Q: What does r2SCAN+rVV10 give for RbH (110)/Bi2Te2S (0001)?
A: The work of interfacial separation is 0.211 J m⁻², the minimum interfacial distance is 3.42 Å and the interface dipole potential step ΔV is -1.07 eV.